DFT results

According to MS0, Pb2MnMoO6 (I4/m, no. 87) (remark: doubtful: it includes the strain energy of another functional's geometry) has a ΔEf of -1.64 eV/atom.

At the SevenNet-l3i5 (machine-learned potential) level, CoCu7 (P-6m2, no. 187) shows a softest optical mode frequency at q = 0 (negative if unstable) of 110.4 cm-1.

At the r²SCAN-L level, VMnFeMg (F-43m) (remark: doubtful) shows an average DOS within approximately ±0.4 eV of the Fermi level of 0.828 states/eV per atom, a spin polarization ratio near the Fermi energy of -20.99 % and a maximum site-projected spin moment of 3.431 Bohr magnetons.

According to DFT-PBEsol, IrCoNi2Al4 (I4mm, no. 107) has a ΔEf of -0.70 eV/atom.

At the PET-OMAD-S (machine-learned potential) level, LiAlSe2 (I-42d) (-0.8% uniaxial strain along [100]) shows a cell volume per atom of 22.8 Å³ per atom.

According to EV93, La3TiAl2O9 (P-3m1, no. 164) (at 3 gigapascals) has an average DOS within approximately ±0.4 eV of the Fermi level of 0.336 states/eV per atom, a spin polarization ratio near the Fermi energy of 59.75 % and a maximum site-projected spin moment of 0.666 Bohr magnetons.

At the BEEF-vdW level, Nb2Ir2In (P4/mbm, no. 127) shows an average DOS within approximately ±0.2 eV of the Fermi level of 0.594 states/eV per atom.

According to DFT (LDA), HfBi2Sb (Cmc21) has an average DOS within approximately ±0.2 eV of the Fermi level of 0.487 states/eV per atom.

At the hybrid DFT (HSE06) level, RhCoNi2Pt2 (Cm, no. 8) shows a theoretical band gap of 0.00 eV.

According to GFN1-xTB (tight binding), Mo4S6TeSe (Pm, no. 6) (remark: doubtful: it relaxed to a cell whose proportions differ from the given one's by over 8%) has a hole effective mass mh* harmonically averaged over directions of 1.040 m0, a modulus of rigidity (Hill average) of 31.67 GPa, a VRH-averaged elastic modulus E of 80.18 GPa and a Poisson's ratio (Voigt–Reuss–Hill average) of 0.266.

At the HSE06+D3(BJ) level, C7H13Cl2N (P212121) (at 1 GPa) (remark: doubtful: the cell isn't fully relaxed; without LO-TO splitting) shows a top zone-centre optical mode of 3179 cm-1.

At the DFT (r2SCAN) level, NbVRu4Zn2 (P4/mmm, no. 123) (under uniaxial strain of +1% in the [110] direction) shows a unit-cell edge length a of 3.087 angstrom, a c lattice constant of 11.79 angstrom, a density of 10.03 g/cm3, a mean nearest-neighbour distance of 2.615 angstrom, a min. Nb–1NN distance of 2.660 angstrom and a longest Nb bond length in the first coordination shell of 2.680 angstrom.